Simulation summary

crystal & symmetry & system & functional & result \\
\hline
Al2 Be1 Te4 & I-4 & temperature: 300, mass of: Al, mass: 69.7 & Boltzmann equation in r2SCAN, with Al's mass set to 69.7 & orientation-averaged phonon thermal conductivity at room temperature from the Boltzmann transport equation using r²SCAN and a modified mass for one element 8.21 W/m-K; maximum directional κ$_L$ at room temperature from the r2SCAN phonon Boltzmann transport equation with one element's mass modified 8.37 W/m-K; lattice thermal conductivity along the least conductive direction at room temperature (BTE, r2SCAN, one element's atomic mass modified) 8.13 W/m-K; r2SCAN-BTE phonon thermal conductivity anisotropy factor (highest/lowest direction) at room temperature after changing the atomic mass of one element 1.03; mean phonon thermal conductivity of the isotopically pure crystal at room temperature from the Boltzmann transport equation in r2SCAN, with the mass of one element altered 8.52 W/m-K; mean phonon Γ/ω at room temperature (r2SCAN BTE, atomic mass of one species altered) 0.61 % \\
Cr3 In1 Re2 Se8 & R-3m & - & HSE06 & computed band gap 0.11 eV \\
As1 Bi3 Te6(11-20) & R3m & - & r2SCAN+rVV10 & γ$_{surf}$ 0.50 J m⁻² \\
O7 Si2 Ti2 & C2/m & - & r2SCAN+rVV10 & ΔE$_f$ -3.10 eV/atom \\